Compound & Space group & Functional & Remark & Formation energy per atom [eV per atom] \\
\hline
C1 S1 Sc1 Y1 & R3m, no. 160 & WC & doubtful: it includes the strain energy of another functional's geometry & -1.5 \\